Crystal & Symmetry & Case & Theory & Remark & Surface energy per unit area [J/m^2] \\
\hline
tetragonal Co$_2$ZnGa & #139 & (101)-oriented surface, top layer a half-occupied layer of Zn, then Co & r2SCAN & - & 2.06 \\
tetragonal BaAu$_2$Se$_2$ & #141 & (001)-oriented surface, top layer a half-occupied layer of Au, then Se & r2SCAN+rVV10 & - & 0.47 \\
CaAlSiN3 & P21 & (10-1) surface, ending in N over Si & r2SCAN & - & 1.60 \\
MnV2O4 & I41/a & (101) surface, ending in half a plane of V over Mn & r2SCAN+U & - & 1.62 \\
CaPtIn2 & Cmcm & (100) surface, ending in CaPtIn2 over CaPtIn2 & r2SCAN & - & 1.07 \\
CaRh2In2 & P4/mbm & (100) surface, ending in half a plane of Ca over RhIn & r2SCAN & - & 1.11 \\
orthorhombic Co$_5$Al$_6$ & #71 & (001)-oriented surface, top layer Co, then CoAl$_2$ & r2SCAN & - & 2.21 \\
orthorhombic Zr$_2$ZnN & #63 & (010)-oriented surface, top layer Zn, then Zr & r2SCAN & - & 1.66 \\
B2 WMo & - & (100)-oriented surface, top layer a half-occupied layer of Mo, then W & r2SCAN & - & 3.58 \\
KZn(HPO4)(H2PO4)·H2O & P-1, No. 2 & (100) face, H-terminated, with O (out of HO2), HO (out of HO2) and HO beneath & r2SCAN & - & 0.58 \\
monoclinic K(H$_2$SO$_4$)(HSO$_4$) & #14 & (010)-oriented surface, top layer O, then a half-occupied layer of S$_2$O$_4$, H, H, O and HO & r2SCAN & - & 0.23 \\
triclinic AgTa$_2$F$_{12}$ & #2 & (100)-oriented surface, top layer F, then 2 F & r2SCAN+rVV10 & - & 0.22 \\
orthorhombic BeGeN$_2$ & #33 & (010)-oriented surface, top layer BeGeN$_2$, then BeGeN$_2$ & r2SCAN & - & 2.13 \\
monoclinic Na$_2$Pr$_4$O$_2$Cl$_9$ & #11 & (100)-oriented surface, top layer 4 Cl, then 2 Na & r2SCAN & - & 0.14 \\
monoclinic Y$_6$Se$_5$ & #12 & (001)-oriented surface, top layer a half-occupied layer of Se, then 3 Y & r2SCAN+rVV10 & - & 1.17 \\
orthorhombic YIrGa & #62 & (101)-oriented surface, top layer YIr, then Y & r2SCAN & - & 1.36 \\
tetragonal ScRhAu$_2$ & #123 & (111)-oriented surface, top layer ScRhAu$_2$, then ScRhAu$_2$ & r2SCAN & - & 1.40 \\
trigonal Dy$_2$O$_3$ & #164 & (0001)-oriented surface, top layer O, then Dy & r2SCAN & - & 0.99 \\
BaCu & P63/mmc & (0001) surface, ending in Ba over 2 Cu & r2SCAN+rVV10 & - & 0.32 \\
monoclinic Gd$_2$Re$_3$B$_6$ & #15 & (110)-oriented surface, top layer GdB, then ReB & r2SCAN & - & 2.47 \\
lanarkite (Pb$_2$O(SO$_4$)) & - & (001)-oriented surface, top layer O, then S & r2SCAN & - & 0.37 \\
Sr2CuO3 & Immm & (101) surface, ending in Sr over O & r2SCAN & The ionisation energy lies outside the usual range, so it may be wrong & 1.28 \\
K3Co2F7 & C2 & (100) surface, ending in F over K & r2SCAN+U & - & 0.23 \\
monoclinic CoInTiS$_3$ & #11 & (10$\bar{2}$)-oriented surface, top layer S (out of TiS), then Ti (out of TiS) and InS & r2SCAN & - & 0.25 \\
YAg2In & Fm-3m & (110) surface, ending in YAg2In over YAg2In & r2SCAN & - & 1.14 \\
orthorhombic EuBi$_2$S$_4$ & #62 & (001)-oriented surface, top layer S, then BiS & r2SCAN & - & 0.46 \\
monoclinic CuTh$_2$(PO$_4$)$_3$ & #15 & (100)-oriented surface, top layer a half-occupied layer of O, then P & r2SCAN & - & 1.06 \\
tetragonal GdVO$_4$ & #88 & (110)-oriented surface, top layer a half-occupied layer of O, then a half-occupied layer of O and GdV & r2SCAN & - & 1.20 \\
tetragonal Ba$_5$Sr$_4$ & #139 & (100)-oriented surface, top layer Sr, then 2 Ba and BaSr$_2$ & r2SCAN & - & 0.44 \\
tetragonal CrMoO$_4$F & #129 & (001)-oriented surface, top layer CrO$_4$F, then 2 Mo & r2SCAN+U & - & 0.41 \\
triclinic SnP$_2$O$_7$ & #2 & (1$\bar{1}$0)-oriented surface, top layer O, then O and PO & r2SCAN & - & 0.83 \\
tetragonal La$_5$Si$_4$ & #92 & (110)-oriented surface, top layer a half-occupied layer of La, then 2 Si & r2SCAN & - & 0.93 \\